First-principles data

InAg2Bi (space group Pmmn) by AM05 (remark: doubtful: it includes the strain energy of another functional's geometry) → heat of formation 0.1 eV/atom
NiAg₂W (space group Pmmm) by r²SCAN → heat of formation 0.7 eV/atom